Task: estimate the PET-MAD-S 1.6 (machine-learned potential) result for monoclinic In₂Ga₂PSb₃ (Cm, #8) (at a pressure of 3 GPa).
Answer: lowest zone-center optical phonon frequency (negative if imaginary) 39.20 cm⁻¹

Task: estimate the PET-MAD-S 1.6 (machine-learned potential) result for rhombohedral GaAl₄N₂As₃ (R3m, #160) (+1.5% biaxial strain in (0001), no Poisson relaxation).
Answer: lowest zone-center optical phonon frequency (negative if imaginary) 55.26 cm⁻¹

Q: What does optB88-vdW give for CrB-type YGe (-1.2% [100] uniaxial strain)?
A: The lowest zone-center optical phonon frequency (negative if imaginary) is 91.79 cm⁻¹.

Task: estimate the HSE03 result for monoclinic BaKAuF₆ (C2, #5).
Answer: lowest zone-center optical phonon frequency (negative if imaginary) -37.39 cm⁻¹

Q: What does DFT-PBEsol give for tetragonal Li₅PSe (P4/mmm, #123) (cell parameters taken from Li₅PS)?
A: The lowest zone-center optical phonon frequency (negative if imaginary) is 140.1 cm⁻¹, the ⟨ε∞⟩ is 6.132, the directionally averaged long-wavelength refractive index is 2.476 and the optical anisotropy Δn (ne − no) is 0.011.

Q: What does PET-MAD-S 1.6 (machine-learned potential) give for monoclinic K₃NaN₄Br₂ (Cm, #8)?
A: The lowest zone-center optical phonon frequency (negative if imaginary) is 53.06 cm⁻¹.

Task: estimate the SevenNet-0 (machine-learned potential) result for tetragonal Fe₂IrZn (P4/mmm, #123).
Answer: lowest zone-center optical phonon frequency (negative if imaginary) 51.67 cm⁻¹

Task: estimate the DFT-r2SCAN result for tetragonal Ag₂BaSrSb₂ (P4̄m2, #115).
Answer: lowest zone-center optical phonon frequency (negative if imaginary) -33.47 cm⁻¹

Task: estimate the BLYP+D3(BJ) result for rhombohedral KN₃ (R3̄m, #166).
Answer: lowest zone-center optical phonon frequency (negative if imaginary) 140.7 cm⁻¹

Q: What does CAM-B3LYP+SOC give for CsAgPo (P4/nmm) (+3% biaxial strain in the (001) plane)?
A: The lowest zone-center optical phonon frequency (negative if imaginary) is 26.29 cm⁻¹.

Task: estimate the DFT-r2SCAN result for SrAlInSnO6 (R3) (+2% biaxial strain in the (11-20) plane).
Answer: lowest zone-center optical phonon frequency (negative if imaginary) 93.62 cm⁻¹, ⟨ε∞⟩ 3.191 and directionally averaged long-wavelength refractive index 1.786

Q: What does DFT-HSE06 give for tetragonal ordered FeSi₀.₅Ge₀.₅ (P4/mmm, #123)?
A: The lowest zone-center optical phonon frequency (negative if imaginary) is 198.4 cm⁻¹.

Q: What does DFT-PBEsol give for rhombohedral Au₂Mg₃ (R3̄m, #166)?
A: The lowest zone-center optical phonon frequency (negative if imaginary) is 37.03 cm⁻¹.

Task: estimate the DFT-PBEsol result for Mg3N2 (R-3c) (+0.5% uniaxial strain along [0001]).
Answer: lowest zone-center optical phonon frequency (negative if imaginary) 221.6 cm⁻¹, lattice thermal conductivity (κxx + κyy + κzz)/3 at 300 K 14.75 W/(m K), κph(300 K) perpendicular to the c axis 14.26 W/(m K), lattice thermal conductivity in the c direction at 300 K 15.74 W/(m K) and average lattice thermal conductivity of the isotopically pure crystal at 300 K 15.40 W/(m K)

Q: What does PET-OMat-S (machine-learned potential) give for trigonal MgLaNi₂Ga₂ (P3̄m1, #164)?
A: The lowest zone-center optical phonon frequency (negative if imaginary) is 81.84 cm⁻¹.

Task: estimate the DFT-r2SCAN result for rhombohedral In₅AlP₆ (R3, #146).
Answer: lowest zone-center optical phonon frequency (negative if imaginary) 57.81 cm⁻¹

Task: estimate the SevenNet-l3i5 (machine-learned potential) result for tetragonal Ca₂OTe (I4̄2d, #122) (cell parameters taken from Cd₂OTe).
Answer: lowest zone-center optical phonon frequency (negative if imaginary) -65.58 cm⁻¹

Q: What does PET-MAD-S 1.6 (machine-learned potential) give for beta-MoGe₂ (I4/mmm, #139) (-1.2% [100] uniaxial strain)?
A: The lowest zone-center optical phonon frequency (negative if imaginary) is 183.8 cm⁻¹.

Q: What does r2SCAN+D3(BJ)-ATM give for zircon-type YVO₄?
A: The lowest zone-center optical phonon frequency (negative if imaginary) is 87.31 cm⁻¹, the ⟨ε∞⟩ is 3.973, the directionally averaged long-wavelength refractive index is 1.993 and the optical anisotropy Δn (ne − no) is 0.187.
As measured, YVO4 (I41/amd) has a refractive index of 1.98 (zircon type, at 589 nm, synthetic) and a size of the birefringence of 0.23 (tetragonal, single crystal, at 589 nm).

Task: estimate the MACE-MPA-0 (machine-learned potential) result for trigonal CaAu₂AgZn₂ (P3̄m1, #164) ((0001) in-plane biaxial strain of -1%).
Answer: lowest zone-center optical phonon frequency (negative if imaginary) 51.60 cm⁻¹

Task: estimate the DFT-r2SCAN result for trigonal HfHgSe₂ (P3m1, #156).
Answer: lowest zone-center optical phonon frequency (negative if imaginary) 10.20 cm⁻¹

Q: What does DFT-HSE06 give for tetragonal PdNiGe (P4/nmm, #129)?
A: The lowest zone-center optical phonon frequency (negative if imaginary) is 105.8 cm⁻¹.

Q: What does DFT-HSE06 give for MnP-type PdSi (-1.2% [001] uniaxial strain)?
A: The lowest zone-center optical phonon frequency (negative if imaginary) is 91.76 cm⁻¹.

Q: What does PET-OMAD-S (machine-learned potential) give for orthorhombic TiIrRhCu (Pmmm, #47)?
A: The lowest zone-center optical phonon frequency (negative if imaginary) is 140.1 cm⁻¹.